Calculated properties

Q: What does DFT-r2SCAN give for one I atom captured by the Si monovacancy in titanium monosilicide (space group #62) (remark: not checked against measurements; the lowest interstitial has a host atom off its site, which may take a high barrier to reach; in the undisturbed crystal it would dissolve less, bind to vacancies much more strongly and perhaps move faster; the small cell strains the interstitial, raising its energy)?
A: The log10 of the vacancy-to-host-atom ratio at which half of the iodine is trapped at 100 °C is -90.2, the log10 of the vacancy-to-host-atom ratio at which half of the iodine is trapped at 400 °C is -49.9 and the log10 of the vacancy-to-host-atom ratio at which half of the iodine is trapped at 800 °C is -31.2.